DFT results

[DFT-r2SCAN] Sc3ZnAl3Ge2 [P31m], point defect Al_i[0], 27-atom cell, μi = μi(pure element): defect formation energy = 3.80 eV
[DFT-PBEsol] Zr3TiMoC5 [Cm], neutral Mo-on-Zr antisite (site 1 of 3), 30-atom cell, from the pure elements: defect formation energy = 2.03 eV
[r²SCAN+rVV10] PdAu6Cu [P4/mmm], neutral Au vacancy (next to 8 Au and 4 Cu), 32-atom cell, from the pure elements: defect formation energy = 0.72 eV
[DFT-PBEsol] Ti7MoC4 [R3m], point defect V_Ti[0] (site 2 of 3), 24-atom cell, μi = μi(pure element): defect formation energy = 4.57 eV
[r²SCAN+D3(BJ)] Ga2Al3N5 [R3m], neutral N vacancy (site 1 of 5), 40-atom cell, from the pure elements: defect formation energy = 4.33 eV
[DFT-PBEsol] W2B [I4/mcm], neutral W vacancy, 24-atom cell, W-rich: defect formation energy = 2.90 eV
[DFT-PBEsol] SnSi2 [Pm], point defect V_Si[0] (site 3 of 8), 24-atom supercell, Sn-rich conditions: defect formation energy = 1.70 eV
[MS0] CaTiIr2Ge [I-4m2], point defect Ti_Ca[0], 25-atom cell, μi = μi(pure element) (remark: doubtful: it includes the strain energy of another functional's geometry): defect formation energy = 0.89 eV
[DFT-r2SCAN] MoSiC2 [R3m], point defect Mo_i[0], 32-atom cell, μi = μi(pure element) (remark: doubtful: a reported test of magnetic order or of stability may not show what is said of it): defect formation energy = 2.46 eV
[DFT-HSE06] Ba2Sr7 [P-31m], point defect Ba_Sr[0] (next to 6 Ba and 6 Sr), 27-atom supercell, Ba-rich conditions (remark: doubtful: it includes the strain energy of another functional's geometry): defect formation energy = 0.07 eV
[DFT-r2SCAN] Ba3ZrTi2O9 [P-3m1], point defect F_i[0], 30-atom cell, μi = μi(pure element) (remark: doubtful): defect formation energy = 1.89 eV
[DFT-PBEsol] Fe14ZnGe [Cmmm], point defect V_Fe[0] (site 6 of 6), 32-atom cell, μi = μi(pure element): defect formation energy = 1.78 eV
[DFT-r2SCAN] TaNi [P4/mmm], neutral B interstitial, 32-atom cell, Ni-rich: defect formation energy = 0.22 eV
[DFT-r2SCAN] Al6NAsSb4 [C2], point defect V_Sb[0] (site 1 of 4), 36-atom cell, μi = μi(pure element): defect formation energy = 2.34 eV
[r²SCAN+SOC] Pd2CuSn [P4/mmm], point defect V_Cu[0], 32-atom cell, μi = μi(pure element): defect formation energy = 0.33 eV
[DFT-PBEsol] CaNi2In2 [I4/mmm], neutral Ca-on-In antisite, 25-atom cell, from the pure elements: defect formation energy = 0.52 eV
[PET-OMat-S (machine-learned potential)] Zr2Ir3PtSi4 [P-4m2], point defect Pt_Ir[0] (5-fold site), 30-atom cell, μi = μi(pure element): defect formation energy = -0.09 eV
[SevenNet-0 (machine-learned potential)] Ga2AlSb3 [Cm], point defect V_Sb[0] (next to 2 Al and 2 Ga), 36-atom cell, μi = μi(pure element): defect formation energy = 2.32 eV
[DFT (LDA)] SnSi15 [Cm], neutral Si vacancy (site 11 of 15), 48-atom cell, Sn-rich (remark: doubtful: it includes the strain energy of another functional's geometry): defect formation energy = 1.62 eV
[r²SCAN+SOC] Zr3Pt4Sb4 [I-42m], point defect V_Zr[0] (site 2 of 2), 33-atom cell, μi = μi(pure element) (remark: doubtful: it includes the strain energy of another functional's geometry): defect formation energy = 4.54 eV
[r²SCAN+SOC] BaGaSnSb3 [P21/m], neutral Sb vacancy (next to 3 Sn), 24-atom cell, from the pure elements (remark: doubtful: it includes the strain energy of another functional's geometry): defect formation energy = 1.38 eV
[DFT-HSE06] Mg2ZrTiN4 [P2/m], neutral Zr vacancy, 48-atom cell, from the pure elements (remark: doubtful: it includes the strain energy of another functional's geometry): defect formation energy = 12.33 eV
[PET-OMAD-S (machine-learned potential)] Pb8S4SeTe3 [P-1], point defect Se_Pb[0] (site 1 of 4), 32-atom cell, μi = μi(pure element): defect formation energy = 1.91 eV
[vdW-DF-cx] HfWRuC [P-6m2], point defect H_i[0], 32-atom cell, μi = μi(pure element) (remark: doubtful: it includes the strain energy of another functional's geometry): defect formation energy = -0.60 eV
[MACE-MPA-0 (machine-learned potential)] Sr3SeTe2 [P-3m1], point defect Se_i[0], 24-atom cell, μi = μi(pure element): defect formation energy = 0.97 eV
[DFT-PBEsol] CuB2SnO6 [P-1], neutral Cu-on-B antisite, 30-atom cell, from the pure elements: defect formation energy = 6.78 eV
[PET-OMAD-S (machine-learned potential)] PtAl8 [I4/mmm], point defect V_Al[0] (next to 11 Al and 1 Pt), 27-atom supercell, Al-rich conditions: defect formation energy = 0.58 eV
[LAK] Ag3AuS2 [C2/c], point defect V_Ag[0] (12-fold site), 24-atom cell, μi = μi(pure element) (remark: doubtful: it includes the strain energy of another functional's geometry): defect formation energy = 0.45 eV
[DFT-PBEsol] CaPtAs [P-6m2], neutral As vacancy, 24-atom cell, from the pure elements: defect formation energy = 2.95 eV
[PET-OMat-S (machine-learned potential)] Pd6Ag2Ge [P-62m], neutral Ge-on-Ag antisite, 27-atom cell, from the pure elements: defect formation energy = -1.39 eV
[DFT-HSE06] HfNbMo2N4 [P3m1], point defect V_Mo[0] (site 1 of 2), 32-atom cell, μi = μi(pure element) (remark: doubtful: it includes the strain energy of another functional's geometry): defect formation energy = -1.10 eV
[DFT-PBEsol] Ti6CoS2 [P31m], point defect V_Ti[0] (11-fold site), 27-atom cell, μi = μi(pure element): defect formation energy = 2.10 eV